DFT results

Within r²SCAN+rVV10, GdCuCd7Zn7Te8Se8 (Cm) (remark: the magnetic order is undecided) is found to have a net spin moment of 0.22 μB/atom.
Within r2SCAN meta-GGA, Hf₆N₂Po (P2₁2₁2) is found to have a mean atomic volume of 19.2 A^3/atom.
Within HSEsol, K₂Ba₂(O₂)₃ (C2/m) is found to have a calculated minimum direct band gap of 4.24 eV, a calculated Eg^SOC of 4.18 eV, a mass density of 4.44 g/cc and a formation energy ΔEcp relative to the most competing phases of 21 meV per atom.
Within r2SCAN meta-GGA, ScZrFe₃Al (P6₃mc) is found to have a formation energy per atom of -0.29 eV/atom.
Within r²SCAN+rVV10, Mg₄GeBiI (P-3m1) is found to have an exfoliation energy (E_exf) of 12.1 meV Å⁻², an ionisation energy of a free-standing layer of 4.96 eV, a net sheet magnetisation of a free-standing layer of 0 μB per nm², a calculated difference between the minimum direct gap and the fundamental band gap of the freestanding monolayer of 0.85 eV and a calculated Eg(monolayer) − Eg(bulk) of 0.01 eV.
Ba₂BiAlO₆ (P-3m1) was studied in r2SCAN meta-GGA, where its net spin moment equals 0.00 μB/atom.
Within r2SCAN meta-GGA, the (131) surface of Na3MgAlSnO6 (C2) is found to have a surface energy σ of 0.87 J/m².
Al2TaSbO8 (Imm2) was studied in r²SCAN+rVV10, where its mean atomic volume equals 10.2 A^3/atom.
Within r2SCAN meta-GGA, Be₃BN₃ (P6₃mc) is found to have a mass density of 2.91 g/cc, a formation energy ΔEcp relative to the most competing phases of 161 meV per atom and an atomization energy per atom of 5.67 eV/atom.
magnesium polonide (F-43m) was studied in r²SCAN+rVV10, where its modulus of elasticity in shear equals 11 GPa and its Young's modulus E equals 30 GPa.
The (0001) surface of Ga2ZrTe4 (R3m) was studied in r²SCAN+rVV10, where its surface energy σ equals 0.14 J/m².
Within r²SCAN+rVV10, NiCoCrNbO6 (R3) is found to have a net spin moment of 0.40 μB/atom.
Within r2SCAN meta-GGA, Zn₅O₄F₂ (Pnnm) is found to have a clamped-ion permittivity ε∞ computed with the r2SCAN functional of 3.74.
Within r2SCAN meta-GGA, Mg₃GeN (Pm-3m) (remark: the magnetic order is undecided) is found to have a net spin moment of 0.04 μB/atom.
Within r2SCAN meta-GGA, LiYHf₅Zr₁₀O₃₀ (P1) is found to have a mass density of 6.92 g/cc, a formation energy ΔEcp relative to the most competing phases of 91 meV per atom and an atomization energy per atom of 7.38 eV/atom.
AgIn₃Te₂Se₃ (P1) was studied in r²SCAN+rVV10, where its mass density equals 5.69 g/cc, its formation energy ΔEcp relative to the most competing phases equals 17 meV per atom and its atomization energy per atom equals 3.19 eV/atom.
Within r2SCAN meta-GGA, the (20-21) facet of RuIrZn₆ (P-3m1) is found to have a surface energy σ of 1.37 J/m².
NaSrPaZrO₆ (P2₁) was studied in r2SCAN meta-GGA, where its formation energy per atom equals -3.44 eV/atom.
Na on Cd's site in PbCd3Si2O9 (P21/c) was studied in r²SCAN, against HSE06's band edges, where its donor CTL below the CB minimum equals 1.77 eV, its acceptor level above the VBM equals 1.04 eV and its deepest defect level measured from the nearest band edge equals 1.04 eV.
Within r²SCAN+rVV10, Ag₁₅GaRhSn₇Se₈S₁₆ (P1) is found to have a net spin moment of 0.00 μB/atom.
Within HSE06 hybrid DFT, Ag₂HgGeSe₂S₂ (C2) is found to have a calculated Eg of 1.08 eV.
Within DFT-LDA, NaTi₅O₄ (P-3m1) (compare: mixture) is found to have a calculated LDA band gap of 0.00 eV.
Within r2SCAN meta-GGA, RhIr₈ (I4/mmm) is found to have a mean atomic volume of 14.1 A^3/atom.
Within HSE06 hybrid DFT, Bi₂(SeO₄)₃ (R-3) is found to have a calculated minimum direct band gap of 4.86 eV and a calculated Eg^SOC of 4.16 eV.
Fe3CrV4O16 (C2) was studied in r²SCAN+U, where its modulus of elasticity in shear equals 56 GPa and its Young's modulus E equals 149 GPa.
α-strontium metasilicate (C2/c) was studied in G0W0@r²SCAN, where its calculated fundamental band gap from G₀W₀ equals 7.88 eV.
The (221) facet of Pt₅Ga₃ (Cmmm) was studied in RPBE (remark: on (221), nearest to Ga and Pt), where its RPBE energy barrier for dissociative chemisorption of CO₂(g) equals 1.09 eV, its transition-state energy ETS for dissociative adsorption of CO₂ with the RPBE functional equals 1.09 eV and its dissociative chemisorption energy of CO₂ with fragments on neighbouring sites at the RPBE level equals 0.39 eV.
HgBrCl (Pnma) was studied in r²SCAN+rVV10, where its modulus of elasticity in shear equals 5 GPa and its Young's modulus E equals 13 GPa.
Within r²SCAN+rVV10, PbY₂Te₄ (R-3m) is found to have a net spin moment of 0.00 μB/atom.
Within HSE06 hybrid DFT, MgIn₂N₂ (P6₃/mmc) is found to have a calculated Eg of 1.08 eV.
hexagonal Mn₃Sn was studied in r2SCAN meta-GGA, where its mass density equals 7.13 g/cc, its formation energy ΔEcp relative to the most competing phases equals 17 meV per atom, its atomization energy per atom equals 3.28 eV/atom and its DOS(EF) equals 0.73 per eV per atom.
The (201) facet of dicalcium ruthenate (Pbam) was studied in r2SCAN meta-GGA, where its ionization energy equals 2.80 eV.